DFT results

6-layer stack of BN in Ab Bc Ca Ab Bc Ab stacking, sites labeled bottom to top, uppercase for anions and lowercase for cations by rev-vdW-DF2 (remark: not checked against measurements) → vertical distance between the adjacent surface atomic planes of layers 1 and 2, counted from the bottom 3.272 Å, vertical distance between the adjacent surface atomic planes of layers 2 and 3, counted from the bottom 3.261 Å, vertical distance between the adjacent surface atomic planes of layers 3 and 4, counted from the bottom 3.260 Å, vertical distance between the adjacent surface atomic planes of layers 4 and 5, counted from the bottom 3.261 Å, vertical distance between the adjacent surface atomic planes of layers 5 and 6, counted from the bottom 3.272 Å